Simulation summary

rev-vdW-DF2 run on PdTeICl in P-1 finished: magnetic moment per atom = 0.00 μB per atom
DFT-HSE06 run on Ba2Ca2Bi2S in I4/mmm finished: magnetic moment per atom = 0.00 μB per atom